DFT results

a 5-layer stack of WS2 in AbA BaB CbC BcB CbC stacking, sites lettered from the bottom, anions in capitals
functional: rev-vdW-DF2 with spin-orbit coupling
remark: not checked against measurements
difference in mean electrostatic potential at the atomic sites (layer 2 minus layer 1, counted from the bottom): 9.1 mV
difference in mean electrostatic potential at the atomic sites (layer 3 minus layer 2, counted from the bottom): 60.2 mV
difference in mean electrostatic potential at the atomic sites (layer 4 minus layer 3, counted from the bottom): -0.3 mV
difference in mean electrostatic potential at the atomic sites (layer 5 minus layer 4, counted from the bottom): -8.1 mV